{"formula": "iodine-passivated Si(100)-2×1 surface with one iodine atom on each dimer atom", "case": "etch step F2(g) → F (on a further I) + F (on a further I), with none of the surface's bonds parted, and I-I formed (the first reaction of F2 near the Si-Si dimer bond of (*Si)2(*SiI)SiI), simulation box with 1.18 nm² in-plane area", "xc": "HSE06-D3(BJ)//r²SCAN+rVV10", "remark": "not checked against measurements; includes the strain of a crowded layer", "reaction energy ΔEr (product relative to isolated reactants) [eV]": -1.14}
{"formula": "reaction Mo(CO)* → Mo* + CO* on Mo/Si-terminated tetragonal MoSi2(110)", "xc": "r²SCAN+rVV10//rev-vdW-DF2", "remark": "this method puts whole depositions too far uphill", "reaction energy for separately adsorbed reactants and products [eV]": 0.02}
{"formula": "the gas-phase reaction Hf(MeCp)2(CH3)2 + HOSiH2OSiH2OH → Hf(OSiH2OSiH2OH)(MeCp)2(CH3) + CH4", "case": "path: direct proton transfer from the second OH; second reactant: a molecular model of a pair of neighbouring silanols; surface modeled: silica", "xc": "r²SCAN-D4//ωB97X-D3(BJ)", "remark": "not checked against measurements", "enthalpy change at 298 K from the separated reactants to the singlet activated complex of step 2 of 2 [kJ mol⁻¹]": -135.2}
{"formula": "N on O's site near the interface of amorphous Al2O3 on amorphous InGaZn4O7", "case": "0.3 Å into the amorphous Al2O3 from interface 1, at a site bonded to 1 Al + 1 Ga + 2 Zn", "xc": "HSE06 hybrid DFT", "remark": "one site in one model", "integrated spin density in charge state 0 [μB]": 1, "minimum bond length at the N atom (N–Ga bond), charge state 0 [angstrom]": 1.910, "IAO charge of the N atom, charge state 0 [e]": -0.95, "Hirshfeld spin on the main spin-bearing atom, N, q = 0 [μB]": 0.62}
{"formula": "zinc-blende gallium monophosphide", "case": "Br interstitial, in the energetically most favorable arrangement on its migration route", "xc": "DFT (PBEsol)", "remark": "not checked against measurements", "trace of the relaxation volume tensor for q = +1, EF at the VBM [Å³]": 27.1, "relaxation volume in charge state +1 with the Fermi level at the conduction band minimum [Å³]": 23.7}
{"formula": "MeOH adsorbed on α-cristobalite SiO2(101) with 4.9 Si-H per nm²", "case": "molecular adsorption, coverage 0.61 nm⁻²", "xc": "RPBE-D3//r²SCAN+rVV10", "remark": "not checked against measurements", "Ead (negative values indicate attraction to the surface) [eV]": -0.28}
{"formula": "vacancy-compensated Sc-doped Pca2₁ Hf₀.₅Zr₀.₅O₂, Sc on 12.5% of cation sites and vacancies on 3.12% of O sites", "case": "(001)-oriented film at 0% epitaxial strain, biaxial, one Hf₁₄Zr₁₄Sc₄O₆₂ special quasirandom structure, uniform switching in which polar layers become spacers and vice versa", "xc": "DFT (PBEsol)", "remark": "the same calculation in r2SCAN+rVV10 missed its lab check; real films switch at far lower fields", "intrinsic coercive field for forward switching, from the steepest slope of the energy path [MV/cm]": 5.9, "backward-switching intrinsic Ec, from the steepest gradient of the energy–polarization path [MV/cm]": 3.7}
{"formula": "Pd₂Si (dipalladium silicide)", "sg": "P-62m, no. 189", "case": "vacancy-mediated In diffusion, substitutional on the Pd site, paired with V_Pd", "xc": "r2SCAN meta-GGA", "remark": "not checked against measurements; the host rearranges differently round the pair and the lone vacancy", "binding energy of the solute–vacancy pair (positive values mean binding) [eV]": 0.37}